- gas-phase dissociative attachment (e + CuCl(CO) → Cl + Cu(CO)⁻, anion made up of weakly associated fragments): ωB97M-V//ωB97X-D3(BJ) (remark: not checked against measurements; a ground state's spin is unsure) thermochemical threshold at 0 K 4.25 eV
- RuH(PF2)2 adsorbed on Ru(0001): rev-vdW-DF2 (remark: some starts fell apart, so it may be short-lived) shortest ruthenium-ruthenium bond from adsorbate to surface 2.53 Å, smallest bond length between P of the adsorbate and Ru of the surface 2.28 Å, smallest bond length between H of the adsorbate and Ru of the surface 1.77 Å, longest ruthenium-phosphorus bond length in the adsorbate 2.30 Å, longest fluorine-phosphorus bond length in the adsorbate 1.62 Å, ruthenium–hydrogen bond length in the adsorbate 1.93 Å
- gas-phase dissociative ionization e⁻ + HfF3(NMe2) → HfF3⁺ + NMe2 + 2 e⁻: ωB97M-V//ωB97X-D3(BJ) (remark: not checked against measurements) thermochemical threshold at 0 K 12.12 eV
- β-Si3N4(0001) with 6.0 NH2 per nm² and 6.0 NH per nm², after exchanging 4.0 NH2 per nm² for Cl, lateral cell area of 1.50 nm²: HSE06//r²SCAN+rVV10 change in vacuum level on surface modification, aligned to the potential in the slab interior 1.60 eV
- bare monoclinic HfO2(001) substrate, ordered monolayer of the phosphonic acid C11H25O4P (R-PO(OH)2 → RPO3H* + H*, R = 11-hydroxyundecyl, H* on a surface anion), 1-molecule cell, 3.79 molecules/nm²: rev-vdW-DF2 (remark: this kind of calculation missed its lab check; such changes were mostly too negative; includes a rearrangement of the surface) vacuum level shift ΔE_vac on coating, excluding band bending -1.52 eV
- trigonal yttrium oxyfluoride, interstitial As atom: DD-RSH-CAM (remark: the guest may have taken a host atom's site) nearest-neighbour As–O distance, charge state +5 1.66 Å, nearest-neighbour As–O distance, charge state +3 1.75 Å, nearest-neighbour As–Y distance, charge state -3 2.55 Å
- beta-gallia (C2/m), Sc on the Ga site, charge 0, on the Ga site with 6 O at 1.94 to 2.07 Å, atom: O with 3 Ga at 1.86 to 2.07 Å and 1 Sc at 2.13 Å, 2.1 Å from the defect: HSE06 ΔSCF on r²SCAN geometries (remark: such values missed their lab check) O 1s BE shift referenced to the same crystallographic site in the pristine host -0.16 eV, O 1s core-level shift with respect to the site-averaged pristine bulk value -0.06 eV
- Ag single atom + V_Se(top) in free-standing GaSe monolayer, adsorption from the upper side, 63 sheet atoms per supercell: r²SCAN+rVV10 HOMO level, with the atom-side vacuum level as zero -4.39 eV, lowest unoccupied eigenvalue aligned to the electrostatic vacuum potential on the atom's side -3.86 eV
- the gas-phase dissociative electron attachment e⁻ + ZrCpH3 → ZrH3 + Cp⁻: ωB97M-V//ωB97X-D3(BJ) (remark: not checked against measurements) thermochemical threshold at 0 K 2.90 eV
- 0.25 ML O(fcc)/Ir(111)-(2×2), S atom (bonded to 2 H, and to Ir of the surface) of intact adsorbed H2S, adsorption density 0.98 nm⁻²: PBEsol ΔSCF on r²SCAN+rVV10 geometries S 2p3/2 core-level binding energy (CLBE, Fermi-level reference, aligned to one measured peak) 163.78 eV
- Ta–F bond scission of TaF* to Ta* + F* over the Al termination of Al3Ta(110): harmonic transition-state theory on RPBE//rev-vdW-DF2 log10 of the rate constant of the forward reaction in s⁻¹ at 200 °C 0.5, log10 of the rate constant of the forward reaction in s⁻¹ at 300 °C 2.6, log10 of the rate constant of the forward reaction in s⁻¹ at 400 °C 4.1, log10 of the reverse rate coefficient in s⁻¹ per surface site at 300 °C, for unit coverages of the reacting species 10.2
- ruthenium adatom on molybdenum (110), before reaction with the surface: DFT-PBEsol (remark: the same calculation in r2SCAN+rVV10 missed its lab check) binding energy relative to the free atom (positive = bound) 7.20 eV
- Cl on O's site in amorphous InGaZnO4 (cooled at 3 K/ps), at an O site originally bonded to Ga at 1.84 Å, In at 2.06 Å, In at 2.12 Å, Fermi level at the conduction band minimum, against ½Cl2 and ½O2: DFT-r2SCAN (remark: a learned potential made the glass; not checked against measurements; one site in one model; the ion has left its site, so it's more like an interstitial near a neutral vacancy; includes a lasting rearrangement of the glass) energy required to form the defect in charge state -1 3.82 eV
- polar orthorhombic (Pca21) HfO2 with Sn on 6.25% of the cation sites and uncompensated vacancies on 1.56% of the O sites, stress-free, one quasi-random Hf30Sn2O63 cell, uniform polarization reversal with the polar and spacer layers swapping roles: HSE06 on r²SCAN+rVV10 geometries (remark: not checked against measurements; may be too low, as this method's own top may lie elsewhere) polarization reversal barrier 36.9 meV per formula unit
- COH* dissociation into OH* and C* on the Si-terminated NbSi2(10-12) surface: harmonic transition-state theory on optB88-vdW//rev-vdW-DF2 (remark: the same calculation in rev-vdW-DF2 missed its lab check on barriers) log10 of the rate constant of the forward reaction in s⁻¹ at 200 °C 6.8, log10 of the rate constant of the forward reaction in s⁻¹ at 300 °C 7.8, log10 of the rate constant of the forward reaction in s⁻¹ at 400 °C 8.6, log10 of the reverse rate coefficient in s⁻¹ per surface site at 300 °C, for unit coverages of the reacting species -4.0
- ZnO (zinc(II) oxide), vacant Zn site complexed with In on the Zn site, defect charge 0, electron spin 1/2, point symmetry ~C1: r²SCAN on HSE06 geometries net unpaired spin on all indium atoms combined 0.00 electrons, net unpaired spin on all oxygen atoms combined 0.92 electrons, net unpaired spin on all zinc atoms combined 0.08 electrons